Simulation summary

Task: estimate the r2SCAN result for VAlLa₃S₇ (P6₃).
Answer: average La vibrational frequency ω_av 106 cm⁻¹, average Al vibrational frequency ω_av 338 cm⁻¹, average V vibrational frequency ω_av 202 cm⁻¹ and average S vibrational frequency ω_av 233 cm⁻¹

Q: What does r2SCAN give for Mg₃Ba₂Si₄ (C2/m)?
A: The ⟨ω_ph⟩ is 197 cm⁻¹, the Debye temp. (from avg. phonon frequency) is 377 K, the largest phonon band gap is 15 cm⁻¹, the zero-point energy (ZPE) is 36.6 meV/atom and the constant-volume specific heat (Cv, 298 K) is 0.448 J/(g K).

Task: estimate the r2SCAN result for Na2Zn2Si2O7 (Ama2).
Answer: average Na vibrational frequency ω_av 182 cm⁻¹, average Zn vibrational frequency ω_av 188 cm⁻¹, average Si vibrational frequency ω_av 589 cm⁻¹ and average O vibrational frequency ω_av 493 cm⁻¹

Q: What does r2SCAN+rVV10 give for BiYRb₂Se₄ (P2/m)?
A: The average Rb vibrational frequency ω_av is 80 cm⁻¹, the average Y vibrational frequency ω_av is 134 cm⁻¹, the average Bi vibrational frequency ω_av is 75 cm⁻¹ and the average Se vibrational frequency ω_av is 125 cm⁻¹.

Q: What does r2SCAN+rVV10 give for TiHf₂S₆ (C2/m)?
A: The average Hf vibrational frequency ω_av is 111 cm⁻¹, the average Ti vibrational frequency ω_av is 187 cm⁻¹ and the average S vibrational frequency ω_av is 261 cm⁻¹.

Task: estimate the r2SCAN result for ZrSc₃O₆ (P2₁/m).
Answer: ⟨ω_ph⟩ 364 cm⁻¹, Debye temp. (from avg. phonon frequency) 698 K, largest phonon band gap 0 cm⁻¹, zero-point energy (ZPE) 67.7 meV/atom and constant-volume specific heat (Cv, 298 K) 0.593 J/(g K)

Q: What does r2SCAN give for TiAg₆F₁₂ (R3̄)?
A: The average Ag vibrational frequency ω_av is 99 cm⁻¹, the average Ti vibrational frequency ω_av is 338 cm⁻¹ and the average F vibrational frequency ω_av is 226 cm⁻¹.

Q: What does r2SCAN give for Ca2GaVO6 (P21/c)?
A: The average Ca vibrational frequency ω_av is 207 cm⁻¹, the average Ga vibrational frequency ω_av is 227 cm⁻¹, the average V vibrational frequency ω_av is 312 cm⁻¹ and the average O vibrational frequency ω_av is 419 cm⁻¹.

Q: What does r2SCAN+rVV10 give for Sb₄Te₃ (R3̄m)?
A: The ⟨ω_ph⟩ is 92 cm⁻¹, the Debye temp. (from avg. phonon frequency) is 177 K, the largest phonon band gap is 0 cm⁻¹, the zero-point energy (ZPE) is 17.2 meV/atom and the constant-volume specific heat (Cv, 298 K) is 0.197 J/(g K).

Task: estimate the r2SCAN result for InCu₂Ho₂ (P4/mbm).
Answer: average Ho vibrational frequency ω_av 92 cm⁻¹, average Cu vibrational frequency ω_av 133 cm⁻¹ and average In vibrational frequency ω_av 95 cm⁻¹

Q: What does r2SCAN give for Cr₂CaSrO₈ (I4̄m2)?
A: The average Sr vibrational frequency ω_av is 154 cm⁻¹, the average Ca vibrational frequency ω_av is 181 cm⁻¹, the average Cr vibrational frequency ω_av is 454 cm⁻¹ and the average O vibrational frequency ω_av is 433 cm⁻¹.

Q: What does r2SCAN+U give for YScCr2O8 (F222)?
A: The ⟨ω_ph⟩ is 376 cm⁻¹, the Debye temp. (from avg. phonon frequency) is 721 K, the largest phonon band gap is 286 cm⁻¹, the zero-point energy (ZPE) is 69.9 meV/atom and the constant-volume specific heat (Cv, 298 K) is 0.615 J/(g K).

Task: estimate the r2SCAN+rVV10 result for ZnHgMg₂Se₄ (I4̄2m).
Answer: average Mg vibrational frequency ω_av 252 cm⁻¹, average Hg vibrational frequency ω_av 60 cm⁻¹, average Zn vibrational frequency ω_av 144 cm⁻¹ and average Se vibrational frequency ω_av 145 cm⁻¹

Task: estimate the r2SCAN result for SrAsF₅ (Pbcm).
Answer: average Sr vibrational frequency ω_av 131 cm⁻¹, average As vibrational frequency ω_av 222 cm⁻¹ and average F vibrational frequency ω_av 268 cm⁻¹

Q: What does r2SCAN+U give for HfNi₂GeO₆ (R3)?
A: The average Ni vibrational frequency ω_av is 229 cm⁻¹, the average Hf vibrational frequency ω_av is 158 cm⁻¹, the average Ge vibrational frequency ω_av is 275 cm⁻¹ and the average O vibrational frequency ω_av is 471 cm⁻¹.

Task: estimate the r2SCAN result for Gd2Mo3O12 (C2/c).
Answer: average Gd vibrational frequency ω_av 127 cm⁻¹, average Mo vibrational frequency ω_av 284 cm⁻¹ and average O vibrational frequency ω_av 443 cm⁻¹